| Formula | Case | Theory | Remark | Energy gain per atom on clustering of isolated adatoms (positive if clustering is favorable) [eV] | Formation energy per atom relative to the bulk metal [eV] | Binding energy per atom relative to free atoms (positive = bound) [eV] |
|---|---|---|---|---|---|---|
| 6 Rh atoms clustered on an α-cristobalite SiO2(101) surface having 4.9 single surface hydroxyls (one OH per Si) per nm² | lowest form found, unreacted with the surface | PBEsol | the same calculation in r2SCAN+rVV10 missed its lab check; may include a change of the surface itself | 2.07 | 2.77 | 3.91 |